Sc₄Pd₂CuIn [R-3m, No. 166] / r2SCAN / cell parameter a 4.735 Å / unit cell dimension c 23.16 Å / mass density 6.326 g/cm3 / average nearest-neighbour interatomic distance 2.807 Å / shortest interatomic distance 2.719 Å